DFT results

1. monoclinic BaSrLaNbO6 [Cm]: rev-vdW-DF2 (remark: doubtful: the cell and its end members may not have kept one structure) energy of mixing from Ba2LaNbO6 and Sr2LaNbO6 in the C2/m structure 4.115 meV/atom